NiAlNO in P4/nmm
functional: r²SCAN
lattice constant a: 3.587 Å
lattice constant c: 6.447 Å
density: 4.632 g/cm³
mean distance to the nearest neighbour: 1.871 Å
shortest distance between two atoms: 1.815 Å

Ta2VO6 in #136, Sb incorporated on the Ta sublattice, 1 of 8 replaced
functional: r²SCAN
remark: not the ground state
net spin moment of the cell: 10 μB
largest spin moment on one atom: 2.006 μB

ZrNbW4 in #216, Ta incorporated on the Zr sublattice, 1 of 4 replaced
functional: PBEsol
density of states within about 0.4 eV of the Fermi level: 0.727 states/eV per atom

Ti2ZnSn in P4/mmm, Al substituting for Sn, 1 in 8
functional: HSE06
substitution energy: 0.02 eV

VCu2 in #63
functional: PET-OMat-S (machine-learned potential)
elastic Debye temperature: 345.7 K

MgCd2O3 in #36, Ag incorporated on the Cd sublattice, 1 of 12 replaced
functional: HSE06
theoretical widest gap near the Fermi level: 1.638 eV
theoretical gap between filled and empty levels: 1.638 eV
net spin moment of the cell: 1 μB
largest spin moment on one atom: 0.426 μB

Zr4NiGa in #124, (101)-oriented surface, 4.1 Å slab
functional: PBEsol
density of states within about 0.2 eV of the Fermi level: 1.196 states/eV per atom

Hf2VS4Se2 in #12, ultrathin sheet, N = 2 layers
functional: LDA
density of states within about 0.2 eV of the Fermi level: 0.504 states/eV per atom
spin polarisation near the Fermi level: 92.00 %
largest spin moment on one atom: 1.022 μB

Pt4Cu3 in #139, (100)-oriented surface, 5.4 Å slab
functional: r²SCAN+SOC
density of states within about 0.2 eV of the Fermi level: 0.893 states/eV per atom

Mg9La16Y2 in #8, distant dopant pair
functional: WC
density of states within about 0.4 eV of the Fermi level: 1.233 states/eV per atom

HfTi2C3 in #139
functional: r²SCAN+SOC
remark: doubtful: it includes the strain energy of another functional's geometry
formation energy: -1.02 eV/atom

Sc2PBi in #160, neutral P-on-Bi antisite, supercell of 28 atoms
functional: PBEsol
density of states within about 0.4 eV of the Fermi level: 0.630 states/eV per atom

V4ZnGeC2 in #187, B incorporated on the C sublattice, 1 of 8 replaced
functional: mBEEF
remark: doubtful: it includes the strain energy of another functional's geometry
substitution energy: 0.73 eV

Zr4NiSi4 in #12, neutral Si vacancy defect (10-fold site), supercell of 27 atoms
functional: PBEsol
remark: doubtful: the average over energy may be far from the value at the Fermi level itself, and can even change the other way
density of states within about 0.4 eV of the Fermi level: 0.546 states/eV per atom

Ga3AlSb4 in #20, neutral Ga vacancy defect (site 2 of 2), supercell of 32 atoms
functional: PBEsol
theoretical gap between filled and empty levels: 0.000 eV

HfZr2TiO8 in #44, (010)-oriented surface, 10.1 Å slab
functional: PBEsol
remark: doubtful: a label or description may not fit the structure that was computed
electron affinity: 4.96 eV

Sr4Hf2Ti2O11 in #6
functional: SevenNet-0 (machine-learned potential)
energy of mixing from Sr4Ti4O11 and Sr4Hf4O11 in the Pmm2 structure: 3.314 meV/atom

Sr2AuIn6 in P-3, neutral In vacancy, 27-atom cell, from the pure elements
functional: rMS-RPBEl
remark: doubtful: it includes the strain energy of another functional's geometry
formation energy: 0.78 eV

B20 PtAl in P213, Mn substituting for Pt, 1 in 16
functional: PBEsol
density of states within about 0.4 eV of the Fermi level: 0.240 states/eV per atom
spin polarisation near the Fermi level: -39.88 %
net spin moment of the cell: 3.675 μB
largest spin moment on one atom: 3.226 μB

Ru3PtGa4 in #166, Cd incorporated on the Ga sublattice (14-fold site), 1 of 16 replaced
functional: HSE06
substitution energy: 1.95 eV

LaYCu2O2Te2 in P4mm, neutral O vacancy, 32-atom cell, from the pure elements
functional: PBEsol
formation energy: 6.23 eV

AuPO4 in #15, Se incorporated on the O sublattice (site 2 of 2), doped with 6.25% selenium
functional: DSH
theoretical gap between filled and empty levels: 3.380 eV

MoRhPt in I4mm, (110) surface, 7.7 Å film
functional: r²SCAN
density of states within about 0.2 eV of the Fermi level: 1.068 states/eV per atom

BaPtAl6 in #123
functional: LDA
density of states within about 0.4 eV of the Fermi level: 0.294 states/eV per atom

Ag2SnSb in #11, neutral Sn-on-Ag antisite (site 2 of 2), 32-atom host supercell, chemical potentials taken from the elemental phases
functional: LDA
remark: doubtful: it includes the strain energy of another functional's geometry
formation energy: -0.06 eV

MgZn2S2Se in #44, (100)-oriented surface, 11.7 Å slab
functional: PBEsol
electron affinity: 3.66 eV

Mg3Ir2PtIn3 in #189
functional: PET-OMat-S (machine-learned potential)
volume: 18.3 Å³/atom

RbNiInCl6 in P312, (11-20) surface, 9.5 Å film
functional: r²SCAN
magnetic moment: 0.22 μB/atom

Nb2Pd9Zn in #123, neutral O interstitial, supercell of 24 atoms
functional: r²SCAN
largest shift of a host atom: 0.350 Å

MgGa2Te4 in #121, (101)-oriented surface, 16.1 Å slab
functional: PBEsol
surface energy: 0.34 J/m2

CoPS in #14, (010)-oriented surface, 10.7 Å slab
functional: r²SCAN+rVV10
ionization potential: 5.18 eV

Ba3SiO5 in #140, Cd incorporated on the Si sublattice, 1 of 4 replaced
functional: r²SCAN
lattice constant a: 7.281 Å
lattice constant c: 11.68 Å
mean distance from the doped site to its 4 nearest neighbours: 2.087 Å
change in volume per atom: 3.075 %